Computed values

When Zn7S2Te5 [No. 160] is calculated with Stillinger-Weber (force field), the lowest zone-center optical phonon frequency (negative if imaginary) is 29.08 1/cm.
We ran DFT-PBEsol on ZnCa2N2 [No. 12] and found that its lowest zone-center optical phonon frequency (negative if imaginary) is 111.0 1/cm, its lattice thermal conductivity at 300 K, averaged over x, y and z is 5.231 W/(m·K) and its average κL at 300 K (isotopically pure) is 5.317 W/(m·K).
When BSCl [No. 11] is calculated with rVV10, the lowest zone-center optical phonon frequency (negative if imaginary) is 88.21 1/cm.
When Al4Nb7Mo [I4/mmm] is calculated with DFT-PBEsol, the lowest zone-center optical phonon frequency (negative if imaginary) is 62.92 1/cm.
When FeSi2 [No. 123] (-2.4% biaxial (001) strain at constant perpendicular cell length) is calculated with SG4, the lowest zone-center optical phonon frequency (negative if imaginary) is 240.5 1/cm.
We ran SOGGA on Sb3As [R-3m] (remark: doubtful: it relaxed to a cell whose proportions differ from the given one's by over 8%) and found that its lowest zone-center optical phonon frequency (negative if imaginary) is 40.27 1/cm.
When Na2CaHfTe4 [P2/m] (-1.6% biaxial strain in the (001) plane) is calculated with DFT-PBEsol, the lowest zone-center optical phonon frequency (negative if imaginary) is 46.97 1/cm.
We ran DFT (r2SCAN) on BiLu2SbO6 [No. 146] ((0001) in-plane biaxial strain of -0.5%) and found that its lowest zone-center optical phonon frequency (negative if imaginary) is 46.82 1/cm, its mean clamped-ion dielectric constant is 4.087, its n_avg (long-wavelength limit, mean over directions) is 2.022 and its Δn (ne − no) is -0.049.
When BaCuBSe3 [C2/m] (at 6 GPa) is calculated with DFT (r2SCAN), the lowest zone-center optical phonon frequency (negative if imaginary) is -49.44 1/cm.
We ran PET-OMAD-S (machine-learned potential) on CaSrBa2S4 [No. 10] (under uniaxial strain of +0.75% in the [100] direction) and found that its lowest zone-center optical phonon frequency (negative if imaginary) is 65.44 1/cm.
When Au2Pt2Mo [No. 164] (under uniaxial strain of +2% in the [1-100] direction) is calculated with DFT-PBEsol, the lowest zone-center optical phonon frequency (negative if imaginary) is 32.48 1/cm.
When Ge6STe5 [P-3m1] is calculated with DFT (r2SCAN), the lowest zone-center optical phonon frequency (negative if imaginary) is -141.9 1/cm.
When CaCu2Si2N [I4/mmm] is calculated with DFT (r2SCAN), the lowest zone-center optical phonon frequency (negative if imaginary) is 124.2 1/cm.
We ran DFT (r2SCAN) on VRuCoSi3 [R3m] (-2% biaxial strain in the (0001) plane) and found that its lowest zone-center optical phonon frequency (negative if imaginary) is 168.2 1/cm.
When In2O3 [No. 194] (at 6 GPa) is calculated with DFT (r2SCAN), the lowest zone-center optical phonon frequency (negative if imaginary) is 69.40 1/cm.
We ran DFT (r2SCAN) on pyrophanite (MnTiO3) (remark: not the ground state) and found that its lowest zone-center optical phonon frequency (negative if imaginary) is 162.3 1/cm.
We ran MACE-MPA-0 (machine-learned potential) on Pd4NiCoFe2P4 [No. 121] (+4.5% shear, axes [100] and [001]) and found that its lowest zone-center optical phonon frequency (negative if imaginary) is 66.01 1/cm.
When Al5P3Sb2 [R3m] is calculated with DFT-PBEsol, the lowest zone-center optical phonon frequency (negative if imaginary) is 38.88 1/cm.
We ran DFT-PBEsol on Pt8Hf [No. 139] and found that its lowest zone-center optical phonon frequency (negative if imaginary) is 94.29 1/cm.
When cubic Al3Zr (at 6 GPa) is calculated with vdW-DF3-opt1, the lowest zone-center optical phonon frequency (negative if imaginary) is 225.2 1/cm.
We ran rVV10 on TiHf3Se5Te3 [No. 156] (at 2 GPa) and found that its lowest zone-center optical phonon frequency (negative if imaginary) is 18.68 1/cm.
We ran hybrid DFT (HSE06) on Ag2SrO2 [No. 141] (remark: doubtful: two programs disagree under PBEsol) and found that its lowest zone-center optical phonon frequency (negative if imaginary) is -68.22 1/cm.
When Ba2GeO4 [No. 139] (under uniaxial strain of +2% in the [001] direction, other dimensions fixed) is calculated with DFT (r2SCAN), the lowest zone-center optical phonon frequency (negative if imaginary) is 100.5 1/cm.
When D0a Ni3Mo is calculated with EAM (force field) (remark: doubtful: it relaxed to a cell whose proportions differ from the given one's by over 8%), the lowest zone-center optical phonon frequency (negative if imaginary) is 38.96 1/cm.